First-principles data

crystal & symmetry & system & method & remark & result \\
\hline
wurtzite GaN with Lu on 16.7% of the cation sites & - & stress-free, one quasi-random Ga40Lu8N48 cell & r2SCAN & the same calculation in r2SCAN+rVV10 missed its lab check & ε$_{∞}$ perpendicular to c 5.63; ε$_{zz}$^∞ (z ∥ c) 5.77 \\
PH3 adsorbed on bare Si(100), with buckled dimers (p(2×2)) & - & coverage 0.85 per nm², intact & RPA@PBEsol//r2SCAN+rVV10 & not checked against measurements & E$_{ads}$ (negative for stable adsorption) -1.04 eV \\
amorphous Ta$_{2}$O$_{5}$ with 4.7×10¹⁴ OH/cm² & - & reaction O-H* + Hf(OiPr)4 → O-Hf(OiPr)3* + iPrOH (Hf(OiPr)4 = tetraisopropoxohafnium), surface cell area 1.27 nm², p = 10 Pa & transition-state theory on ωB97M-V//r2SCAN+rVV10 & not checked against measurements; an upper limit; one patch of a glass that a learned potential made; the path is probably at a poor site; the slab has a lower form & E$_{a}$,des of the gaseous product at 250 °C (Arrhenius) 0.53 eV; log10 of the first-order rate constant for desorption of the gaseous product in s⁻¹ at 250 °C 11.9 \\
zinc-blende InP & F-43m & S on P's site, charge +1, no free-carrier scattering, 1e20 defects/cm³ & r2SCAN + T-matrix and Boltzmann transport & this method missed its lab check on dopants that give free carriers; the defect's scattering is probably a little low & ⟨τ$_{ph}$-def⁻¹⟩ at 0.5 THz (IFC perturbation only) 0.0034 ns⁻¹; ⟨τ$_{ph}$-def⁻¹⟩ at 1 THz (IFC perturbation only) 0.11 ns⁻¹; ⟨τ$_{ph}$-def⁻¹⟩ at 1.5 THz (IFC perturbation only) 2.6 ns⁻¹; ⟨τ$_{ph}$-def⁻¹⟩ at 2 THz (IFC perturbation only) 12 ns⁻¹; ⟨τ$_{ph}$-def⁻¹⟩ at 3 THz (IFC perturbation only) 3.6 ns⁻¹ \\
monoclinic HfO$_{2}$ & - & In–vacancy complex ($\mathrm{In_{Hf}}$–$\mathrm{V_{O}}$), charge -2, spin 1/2, on the O site with 3 Hf at a mean 2.08 Å, about C1 symmetry, nucleus: In with 3 O at 2.17 to 2.36 Å, part of the defect, 3.06 Å from the atom with the most spin & PBEsol on HSE06 geometries & the sign means little, as η is near 1 & NQCC of ¹¹⁵In 205 MHz \\
Ta(CH$_{2}$)* → Ta* + CH$_{2}$* on the Si-terminated (10-12) surface of TaSi$_{2}$ & - & - & harmonic transition-state theory on rev-vdW-DF2 & this method missed its lab check on barriers; the barrier may be too low, as DFT didn't follow the whole path & log10 of the forward rate constant in s⁻¹ at 200 °C 2.0; log10 of the forward rate constant in s⁻¹ at 300 °C 3.9; log10 of the forward rate constant in s⁻¹ at 400 °C 5.3 \\
wurtzite AlN with Zn on 8.33% of the cation sites and Si on 8.33% of the cation sites & - & (0001) film at +2% biaxial strain, one quasi-random Al40Zn4Si4N48 cell & r2SCAN+rVV10 & - & mean Born effective charge of N, ⊥ c -2.54 e; mean Born dynamical charge of N along [0001] or [001] (c axis) -2.71 e \\
(001) ZrAl$_{3}$ surface & No. 139 & outer planes as cut: Zr/Al/Al2/Al at depths of 0.0/0.1/2.3/4.4 Å, axes: 4.0 × 4.0 × 17.3 Å & rev-vdW-DF2 & not checked against measurements & surface energy γ (at mid-range chemical potentials) 2.34 J/m2; surface energy γ (Al-poor limit) 2.15 J/m2; surface energy γ (Al-rich limit) 2.52 J/m2 \\
gaseous W(PF3)6 & - & - & PBE0-D3(BJ) & - & W-P internuclear separation (center-ligand) 2.346 Å; IAO atomic charge at the W centre -0.80 e; net Bader charge on the W center 0.72 e \\
isolated Ca⁰–Xe⁰ atom pair & - & state: lowest found, energy reference: free atoms & scalar-relativistic PBE0 & not checked against measurements & energy relative to the separated atoms at R = 1.2 Å 96.20 eV; energy relative to the separated atoms at R = 1.3 Å 69.06 eV; energy relative to the separated atoms at R = 1.4 Å 50.45 eV; energy relative to the separated atoms at R = 1.5 Å 36.88 eV; energy relative to the separated atoms at R = 1.6 Å 26.82 eV; energy relative to the separated atoms at R = 1.8 Å 14.34 eV \\
Al adatom on Al$_{3}$Nb(110) (D022 structure, Al-terminated) & - & ideal bulk truncation, energetically most favorable termination & PBEsol + transition-state theory with r2SCAN vibrations & the same calculation in r2SCAN missed its lab check on pure metals' adatoms & log10 of the defect diffusivity perpendicular to [-110] in cm²/s at 300 °C -9.5; log10 of the surface mass-transport diffusivity δD (cm³/s) at 100 °C across [-110], stoichiometric crystal -29.1; log10 of the surface mass-transport diffusivity δD (cm³/s) at 300 °C across [-110], stoichiometric crystal -22.0; log10 of the surface mass-transport diffusivity δD (cm³/s) at 400 °C across [-110], stoichiometric crystal -20.0 \\
MgO & No. 225 & Pt replacing Mg ($\mathrm{Pt_{Mg}}$), chemical potentials referenced to the elemental phases & HSE06 & a hybrid suits this metal reservoir poorly; not checked against measurements & E$_{form}$ at the VBM (q = -2) 17.59 eV \\